Simulation summary

r2SCAN+rVV10 gives one He atom in fluorinated silica glass (SiOF) at 7 at.% F (simulated as Si36F8O68) (in the ring of 8 Si and 8 O forming one cell's limiting constriction, whose centre lies 2.41 Å from the nearest atom of the undistorted network, shortest contact 2.52 Å for He···O) (remark: not checked against measurements; the glass is a bond-switching model) an Ea for permeation (highest transition state on the easiest route through the glass vs. the free gas) of 0.07 eV, a diffusion energy barrier ΔE_diff (top of the easiest pathway through the glass, with the lowest-energy site as zero) of 0.11 eV and a zero-point contribution to the permeation barrier of 0.03 eV. rev-vdW-DF2 on r2SCAN+rVV10 geometries gives one HF molecule in organosilicate glass (SiCOH) with CH2 as a quarter of its bridges (modelled as Si32C16O48H32) (at one cell's bottleneck, centred 2.26 Å from the nearest atom of the undisturbed glass, closest contact H to H 1.99 Å) (remark: not checked against measurements; the glass is a bond-switching model) an Ea for permeation (highest transition state on the easiest route through the glass vs. the free gas) of -0.21 eV and a diffusion energy barrier ΔE_diff (top of the easiest pathway through the glass, with the lowest-energy site as zero) of 0.38 eV. PBE0-D3(BJ) on r2SCAN+rVV10 geometries gives one H2 molecule in amorphous HfSiO4 (at one cell's bottleneck, in a ring of 2 Hf, 4 Si and 6 O atoms, centred 2.23 Å from the nearest atom of the undisturbed glass, closest contact H to O 2.12 Å) (remark: not checked against measurements; a learned potential made the glass) an Ea for permeation (highest transition state on the easiest route through the glass vs. the free gas) of 0.29 eV and a diffusion energy barrier ΔE_diff (top of the easiest pathway through the glass, with the lowest-energy site as zero) of 0.48 eV. rev-vdW-DF2 on r2SCAN+rVV10 geometries predicts that one H2O molecule in Si40C44H60 model of a-SiC:H at 42 at% H (in the limiting constriction of one cell, whose centre lies 1.56 Å from the nearest atom of the undistorted network, shortest contact 1.37 Å for H···H) (remark: not checked against measurements; the glass is a bond-switching model) has an Ea for permeation (highest transition state on the easiest route through the glass vs. the free gas) of 1.36 eV and a diffusion energy barrier ΔE_diff (top of the easiest pathway through the glass, with the lowest-energy site as zero) of 1.52 eV. PBE0-D3(BJ) on r2SCAN+rVV10 geometries gives one triplet O2 molecule in amorphous silicon nitride with 20 at.% incorporated H (SiN:H, simulated as Si44N62H26) (in one cell's bottleneck window, ringed by 7 silicon and 7 nitrogen atoms, centered 1.92 Å from the nearest atom of the unperturbed matrix, closest approach 2.18 Å between oxygen and hydrogen) (remark: not checked against measurements; the glass is a bond-switching model; the search can miss sites where the gas takes an electron or reacts; for the intact gas, which may also react with the glass; the gas is partly an ion, which semilocal DFT favours) an Ea for permeation (highest transition state on the easiest route through the glass vs. the free gas) of 2.44 eV and a diffusion energy barrier ΔE_diff (top of the easiest pathway through the glass, with the lowest-energy site as zero) of 2.18 eV. r2SCAN on r2SCAN+rVV10 geometries predicts that one Kr atom in hydrogenated amorphous carbon (a-C:H) with 36% H (modelled as C96H54) (at one cell's bottleneck, centred 1.49 Å from the nearest atom of the undisturbed glass, closest contact Kr to H 1.94 Å) (remark: not checked against measurements; the glass is a bond-switching model) has an Ea for permeation (highest transition state on the easiest route through the glass vs. the free gas) of 4.57 eV and a diffusion energy barrier ΔE_diff (top of the easiest pathway through the glass, with the lowest-energy site as zero) of 4.60 eV. r2SCAN on r2SCAN+rVV10 geometries gives one Ar atom in borosilicate glass (BSG) with 4 B atoms per 15 Si atoms (Si30B8O72 cell) (bottleneck geometry for a single cell: centre to nearest atom of the empty glass 1.94 Å, ring composition 7 Si, 1 B and 8 O, shortest guest–glass separation Ar···O 2.65 Å) (remark: not checked against measurements; the glass is a bond-switching model) an Ea for permeation (highest transition state on the easiest route through the glass vs. the free gas) of 1.56 eV and a diffusion energy barrier ΔE_diff (top of the easiest pathway through the glass, with the lowest-energy site as zero) of 1.62 eV. r2SCAN+rVV10 predicts that one H2O molecule in hydrogenated amorphous silicon carbonitride (SiCN:H) with 21% H (modelled as Si46N32C26H28) (at one cell's bottleneck, in a ring of 11 Si, 5 C and 6 N atoms, centred 1.71 Å from the nearest atom of the undisturbed glass, closest contact H to H 1.60 Å) (remark: not checked against measurements; the glass is a bond-switching model; for the intact gas, which may also react with the glass) has an Ea for permeation (highest transition state on the easiest route through the glass vs. the free gas) of -0.04 eV, a diffusion energy barrier ΔE_diff (top of the easiest pathway through the glass, with the lowest-energy site as zero) of 1.21 eV and a zero-point contribution to the permeation barrier of 0.09 eV. rev-vdW-DF2 on r2SCAN+rVV10 geometries gives one He atom in glassy Nb2O5 (in the ring of 5 Nb and 5 O forming one cell's limiting constriction, whose centre lies 2.15 Å from the nearest atom of the undistorted network, shortest contact 2.26 Å for He···O) (remark: not checked against measurements; a learned potential made the glass) an Ea for permeation (highest transition state on the easiest route through the glass vs. the free gas) of 0.39 eV and a diffusion energy barrier ΔE_diff (top of the easiest pathway through the glass, with the lowest-energy site as zero) of 0.41 eV. r2SCAN+rVV10 gives one Cl2 molecule in amorphous Si28B6P4O75 (BPSG, 3 B : 2 P : 14 Si) (remark: not checked against measurements; the glass is a bond-switching model; in some cells a lower path may be missing) a median activation energy of permeability for 5 model cells (peak of the lowest-barrier path across the glass, gas-phase reference) of 1.40 eV, a permeation barrier height ΔE‡ + ΔZPE (highest point of the easiest path through the glass minus the free gas, median of 5 cells) of 1.45 eV, an activation energy for diffusion, from the most stable site to the top of the easiest path through the glass (median of 5 cells) of 1.76 eV and an E_diff incl. ZPE (top of easiest path through the glass vs. lowest site, median of 5 cells) of 1.77 eV. PBE0-D3(BJ) on r2SCAN+rVV10 geometries gives one N2 molecule in densified a-SiO2 (in the ring of 7 Si and 7 O forming one cell's limiting constriction, whose centre lies 1.85 Å from the nearest atom of the undistorted network, shortest contact 2.38 Å for N···O) (remark: not checked against measurements; the glass is a bond-switching model) an Ea for permeation (highest transition state on the easiest route through the glass vs. the free gas) of 2.62 eV and a diffusion energy barrier ΔE_diff (top of the easiest pathway through the glass, with the lowest-energy site as zero) of 2.28 eV. r2SCAN+rVV10 predicts that one Ne atom in amorphous hydrogenated silicon carbonitride (a-SiCN:H) containing 39 at.% hydrogen (Si36N22C28H54 model) (remark: not checked against measurements; the glass is a bond-switching model) has a median activation energy of permeability for 5 model cells (peak of the lowest-barrier path across the glass, gas-phase reference) of 0.11 eV, a permeation barrier height ΔE‡ + ΔZPE (highest point of the easiest path through the glass minus the free gas, median of 5 cells) of 0.13 eV, an activation energy for diffusion, from the most stable site to the top of the easiest path through the glass (median of 5 cells) of 0.24 eV and an E_diff incl. ZPE (top of easiest path through the glass vs. lowest site, median of 5 cells) of 0.24 eV. r2SCAN+rVV10 gives one Xe atom in Si27C18O45H54 model of porous organosilicate glass (SiCOH) with two methyls for every three silicon atoms (single-cell bottleneck, center-to-nearest-atom distance 2.52 Å in the pristine glass, closest approach 3.04 Å between Xe and H) (remark: not checked against measurements; the glass is a bond-switching model; the top is approximate, as no saddle converged) an Ea for permeation (highest transition state on the easiest route through the glass vs. the free gas) of -0.11 eV, a diffusion energy barrier ΔE_diff (top of the easiest pathway through the glass, with the lowest-energy site as zero) of 0.14 eV and a zero-point contribution to the permeation barrier of 0.01 eV. rev-vdW-DF2 on r2SCAN+rVV10 geometries predicts that one He atom in glassy Si2N2O (bottleneck geometry for a single cell: centre to nearest atom of the empty glass 1.88 Å, ring composition 6 Si, 4 N and 2 O, shortest guest–glass separation He···O 2.02 Å) (remark: not checked against measurements; a learned potential made the glass) has an Ea for permeation (highest transition state on the easiest route through the glass vs. the free gas) of 1.25 eV and a diffusion energy barrier ΔE_diff (top of the easiest pathway through the glass, with the lowest-energy site as zero) of 1.28 eV. PBE0-D3(BJ) on r2SCAN+rVV10 geometries predicts that one H2 molecule in glassy TiO2 (in the ring of 5 Ti and 5 O forming one cell's limiting constriction, whose centre lies 1.11 Å from the nearest atom of the undistorted network, shortest contact 1.98 Å for H···O) (remark: not checked against measurements; a learned potential made the glass; for the intact gas, which may also react with the glass) has an Ea for permeation (highest transition state on the easiest route through the glass vs. the free gas) of 1.40 eV and a diffusion energy barrier ΔE_diff (top of the easiest pathway through the glass, with the lowest-energy site as zero) of 1.30 eV. r2SCAN on r2SCAN+rVV10 geometries predicts that one Cl2 molecule in amorphous carbon-doped silicon oxide (SiCOH) with a methyl/Si molar ratio of one third (represented by Si30C10O55H30) (in one cell's bottleneck window, ringed by 13 silicon and 13 oxygen atoms, centered 1.66 Å from the nearest atom of the unperturbed matrix, closest approach 2.61 Å between chlorine and hydrogen) (remark: not checked against measurements; the glass is a bond-switching model; a lower path may be missing) has an Ea for permeation (highest transition state on the easiest route through the glass vs. the free gas) of 1.05 eV and a diffusion energy barrier ΔE_diff (top of the easiest pathway through the glass, with the lowest-energy site as zero) of 1.22 eV. rev-vdW-DF2 on r2SCAN+rVV10 geometries gives one Ar atom in amorphous SiO2 with one OH group to six Si (modelled as Si36O75H6) (remark: not checked against measurements; the glass is a bond-switching model) a median activation energy of permeability for 5 model cells (peak of the lowest-barrier path across the glass, gas-phase reference) of 0.98 eV and an activation energy for diffusion, from the most stable site to the top of the easiest path through the glass (median of 5 cells) of 1.24 eV. r2SCAN on r2SCAN+rVV10 geometries gives one Ar atom in a-SiOCN containing 11 at.% H (Si40O40N18C10H14 cell) (at the bottleneck window of one cell, a ring made up of 9 Si, 2 C, 4 N and 3 O, centered 1.92 Å from the nearest atom of the guest-free glass, shortest contact r(Ar···H) = 2.41 Å) (remark: not checked against measurements; the glass is a bond-switching model) an Ea for permeation (highest transition state on the easiest route through the glass vs. the free gas) of 1.44 eV and a diffusion energy barrier ΔE_diff (top of the easiest pathway through the glass, with the lowest-energy site as zero) of 1.53 eV. PBE0-D3(BJ) on r2SCAN+rVV10 geometries predicts that one H2 molecule in glassy Si4O5N2 (bottleneck geometry for a single cell: centre to nearest atom of the empty glass 2.02 Å, ring composition 6 Si, 3 N and 3 O, shortest guest–glass separation H···O 2.31 Å) (remark: not checked against measurements; a learned potential made the glass) has an Ea for permeation (highest transition state on the easiest route through the glass vs. the free gas) of 0.39 eV and a diffusion energy barrier ΔE_diff (top of the easiest pathway through the glass, with the lowest-energy site as zero) of 0.56 eV. PBE0-D3(BJ) on r2SCAN+rVV10 geometries predicts that one HF molecule in amorphous organosilicate dielectric (SiCOH) containing one -CH3 group per silicon atom (simulated as Si22C22O33H66) (in the limiting constriction of one cell, whose centre lies 1.89 Å from the nearest atom of the undistorted network, shortest contact 2.02 Å for H···H) (remark: not checked against measurements; the glass is a bond-switching model; a lower path may be missing; the top is approximate, as no saddle converged) has an Ea for permeation (highest transition state on the easiest route through the glass vs. the free gas) of -0.10 eV and a diffusion energy barrier ΔE_diff (top of the easiest pathway through the glass, with the lowest-energy site as zero) of 0.39 eV. PBE0-D3(BJ) on r2SCAN+rVV10 geometries gives one H2 molecule in a-SiO_x with x = 1.5 (simulation cell: Si44O66) (in the ring of 6 Si and 6 O forming one cell's limiting constriction, whose centre lies 2.23 Å from the nearest atom of the undistorted network, shortest contact 2.46 Å for H···O) (remark: not checked against measurements; the glass is a bond-switching model) an Ea for permeation (highest transition state on the easiest route through the glass vs. the free gas) of 0.28 eV and a diffusion energy barrier ΔE_diff (top of the easiest pathway through the glass, with the lowest-energy site as zero) of 0.45 eV. r2SCAN on r2SCAN+rVV10 geometries predicts that one CO molecule in P2O5-SiO2 glass with an atomic ratio Si:P of 8:1 (model composition Si32P4O74) (single-cell bottleneck, center-to-nearest-atom distance 2.24 Å in the pristine glass, closest approach 2.58 Å between C and O) (remark: not checked against measurements; the glass is a bond-switching model; what the saddle joins is unconfirmed; the top is approximate, as no saddle converged) has an Ea for permeation (highest transition state on the easiest route through the glass vs. the free gas) of 0.98 eV and a diffusion energy barrier ΔE_diff (top of the easiest pathway through the glass, with the lowest-energy site as zero) of 1.01 eV. rev-vdW-DF2 on r2SCAN+rVV10 geometries predicts that one Kr atom in amorphous sp²-bonded BN (at one cell's bottleneck, in a ring of 6 B and 6 N atoms, centred 1.77 Å from the nearest atom of the undisturbed glass, closest contact Kr to B 2.45 Å) (remark: not checked against measurements; the glass is a bond-switching model) has an Ea for permeation (highest transition state on the easiest route through the glass vs. the free gas) of 5.69 eV and a diffusion energy barrier ΔE_diff (top of the easiest pathway through the glass, with the lowest-energy site as zero) of 6.09 eV. r2SCAN+rVV10 gives one Ar atom in H12Si108 model of a-Si:H with 10% H (one simulation cell's bottleneck, ring of 16 Si atoms, centered 1.36 Å from the closest atom of the pristine glass, closest contact Ar···H = 2.23 Å) (remark: not checked against measurements; a learned potential made the glass) an Ea for permeation (highest transition state on the easiest route through the glass vs. the free gas) of 1.99 eV, a diffusion energy barrier ΔE_diff (top of the easiest pathway through the glass, with the lowest-energy site as zero) of 1.83 eV and a zero-point contribution to the permeation barrier of 0.02 eV. r2SCAN on r2SCAN+rVV10 geometries gives one He atom in glassy InGaZnO4 (remark: not checked against measurements; a learned potential made the glass; in some cells the energy may include a settling of the glass) a median activation energy of permeability for 5 model cells (peak of the lowest-barrier path across the glass, gas-phase reference) of 1.63 eV and an activation energy for diffusion, from the most stable site to the top of the easiest path through the glass (median of 5 cells) of 1.32 eV. r2SCAN on r2SCAN+rVV10 geometries gives one He atom in amorphous silicon oxycarbide with 9% C and no H (modelled as Si42C10O64) (at one cell's bottleneck, in a ring of 12 Si, 1 C and 11 O atoms, centred 2.86 Å from the nearest atom of the undisturbed glass, closest contact He to O 2.87 Å) (remark: not checked against measurements; the glass is a bond-switching model; the top is approximate, as no saddle converged) an Ea for permeation (highest transition state on the easiest route through the glass vs. the free gas) of 0.02 eV and a diffusion energy barrier ΔE_diff (top of the easiest pathway through the glass, with the lowest-energy site as zero) of 0.01 eV.